Calculated properties

formula & space group & case & theory & remark & ΔE$_f$ [eV] \\
\hline
Ti$_2$CN & R-3m, No. 166 & neutral N$_{\mathrm{C}}$, 28-atom supercell, referenced to the pure elements & PET-OMat-S (machine-learned potential) & - & -1.74 \\
YSc3InN5 & Cm & neutral Sc vacancy (site 1 of 3), 30-atom cell, from the pure elements & PBEsol & - & 9.43 \\
SiGe5N8 & Pm & neutral N vacancy (site 4 of 8), 28-atom cell, from the pure elements & vdW-DF-cx & doubtful: it includes the strain energy of another functional's geometry & 2.31 \\
ordered In$_{0.25}$Ga$_{0.75}$Te$_{0.25}$Se$_{0.75}$ & P3m1, No. 156 & neutral Ga$_{\mathrm{i}}$, 32-atom supercell, -2.4% in-plane biaxial strain, (0001)-oriented in the ordered crystal's frame, pure-element reservoirs & PBE+D3(BJ) & - & 1.31 \\
TiMoS$_4$ & P-6m2, No. 187 & neutral v$_{\mathrm{S}}$ (next to 3 Ti), 24-atom supercell, referenced to the pure elements & PET-MAD-S 1.6 (machine-learned potential) & doubtful: it includes the strain energy of another functional's geometry & 1.54 \\
tetragonal lanthanum oxyfluoride & P4/nmm, No. 129 & neutral La$_{\mathrm{i}}$, 24-atom supercell, referenced to the pure elements & PBE & doubtful: it includes the strain energy of another functional's geometry & 5.68 \\
ordered InP$_{0.5}$As$_{0.5}$ & P-4m2, No. 115 & neutral v$_{\mathrm{As}}$, 32-atom supercell, referenced to the pure elements & RPBE & doubtful: it includes the strain energy of another functional's geometry & 2.05 \\
IrCo & R-3m, No. 166 & neutral v$_{\mathrm{Ir}}$, biaxially strained by -1.5% in the (0001) plane ({111} in cubic notation), cell of 32 atoms, iridium-rich conditions & PBE & not the ground state & 1.75 \\
indium monosulfide & P-6m2, No. 187 & neutral S$_{\mathrm{In}}$ (site 1 of 2), In-rich environment, 32 atoms per supercell & MACE-MPA-0+D3(BJ) (machine-learned potential) & - & 3.67 \\
ordered BeAl$_{1.5}$Ga$_{0.5}$O$_4$ & Pm, No. 6 & neutral v$_{\mathrm{O}}$ (site 5 of 8), 42-atom supercell, referenced to the pure elements & PBE & - & 6.15 \\
nickel(II) orthosilicate spinel & - & neutral v$_{\mathrm{Si}}$, 28-atom supercell, referenced to the pure elements & LDA & doubtful: it includes the strain energy of another functional's geometry & 7.29 \\
WSiC$_2$ & R3m, No. 160 & neutral C$_{\mathrm{Si}}$, 28-atom supercell, referenced to the pure elements & PBEsol & - & 2.80 \\
InGaAlN3 & P3m1 & neutral Al interstitial, 36-atom cell, from the pure elements & PBEsol & - & 2.24 \\
In$_3$P$_2$Sb & P3m1, No. 156 & neutral P$_{\mathrm{i}}$, biaxially strained by +2% in the (0001) plane ({111} in cubic notation), cell of 24 atoms, elemental reference states & PET-OMat-S (machine-learned potential) & - & 1.72 \\
ordered Fe$_2$Sb$_{0.5}$As$_{0.5}$ & P4mm, No. 99 & neutral As$_{\mathrm{i}}$, 24-atom supercell, referenced to the pure elements & MACE-MPA-0 (machine-learned potential) & - & 0.40 \\
Ti$_4$CN$_3$ & Cmmm, No. 65 & neutral v$_{\mathrm{N}}$ (site 1 of 2), 32-atom supercell, referenced to the pure elements & MACE-MPA-0 (machine-learned potential) & - & 2.98 \\
BeGeAs$_2$ & P3m1, No. 156 & neutral v$_{\mathrm{Be}}$, 36-atom supercell, referenced to the pure elements & PET-OMat-S (machine-learned potential) & - & 2.10 \\
LiYAgP2 & P2/m & neutral N interstitial, 30-atom cell, from the pure elements & vdW-DF-cx & doubtful: it includes the strain energy of another functional's geometry & 0.32 \\
Cs$_6$Cl$_5$Br & Cmmm, No. 65 & neutral v$_{\mathrm{Cl}}$ (site 1 of 3), 24-atom supercell, referenced to the pure elements & PET-OMat-S (machine-learned potential) & - & 4.52 \\
gallium(III) arsenide & Cmc2$_1$, No. 36 & neutral H$_{\mathrm{i}}$, +1% biaxial (10-10) strain, 32-atom supercell, As-rich conditions & r2SCAN & doubtful: it includes the strain energy of another functional's geometry & 1.93 \\
Ga3AlO6 & R3 & neutral O vacancy (site 2 of 2), 40-atom cell, from the pure elements & PBE & - & 4.93 \\
Ge3Si3N8 & R3 & neutral Ge-on-Si antisite, 28-atom cell, from the pure elements & PBE & - & 2.30 \\
KMo3Se3 & P63/m & neutral K vacancy, 28-atom cell, from the pure elements & PET-MAD-S 1.6+D3(BJ) (machine-learned potential) & - & 2.82 \\
copper thiochromite & I4$_1$/amd, No. 141 & neutral v$_{\mathrm{Cu}}$, 28-atom supercell, referenced to the pure elements & PBE & - & 1.22 \\